{"formula": "InGaZnO₄ quenched into the amorphous state at 3 K ps⁻¹", "case": "O atom (bonded to 1 In, 2 Ga and 1 Zn at 1.90 to 2.36 Å), sample 5, generated by quenching, no defect introduced", "xc": "LAK on r2SCAN geometries", "remark": "such values missed their lab check; a learned potential made the glass", "¹⁷O NMR quadrupolar coupling parameter C_Q [MHz]": 4.57}
{"formula": "OH-terminated α-cristobalite SiO₂(101) bearing 4.9 single Si–OH groups per square nanometer", "case": "surface O atom (bonded to H and Si, and to B of the adsorbate; donating an H bond to O; 0.1 Å below the adsorbate-free surface's top heavy atom) beside intact adsorbed BCl3, coverage = 0.61/nm2", "xc": "r2SCAN ΔSCF on r2SCAN+rVV10 geometries", "remark": "its lab check passed, but had no case like this", "O 1s core-electron binding energy (CEBE) from the adsorbate-free substrate's vacuum level on a scale anchored to one measured line [eV]": 540.16, "oxygen 1s core-electron binding energy shift (ΔCEBE) from the same level in the substrate [eV]": 2.19, "O 1s XPS shift due to initial-state effects, measured from the substrate's own peak [eV]": 2.12, "O 1s XPS shift due to final-state effects, measured from the substrate's own peak [eV]": 0.07}